Computed values

Calculations on the initial uptake of bis(cyclopentadienyl)dihydridomolybdenum with no inhibitor on Mo(110) (bare) versus SiOCH, represented by methylated amorphous SiO₂ with 2.8 Si–CH₃ and 1.4 OH per nm² (precursor pressure at the surface 10 Pa) with transition-state theory on rev-vdW-DF2//r2SCAN+rVV10 (no better than guessing on published processes) (remark: this method missed its lab check on sticking probabilities; first steps on ideal surfaces, not a film's selectivity; one patch of a glass that a learned potential made; the slab may have a lower form; this approach missed its lab check on selectivity; uptake on Mo(110) may be too high) yield an orders of magnitude by which uptake on Mo(110) is faster than on SiOCH at 150 °C of 17.3, an orders of magnitude by which uptake on Mo(110) is faster than on SiOCH at 250 °C of 15.1 and an orders of magnitude by which uptake on Mo(110) is faster than on SiOCH at 350 °C of 13.6.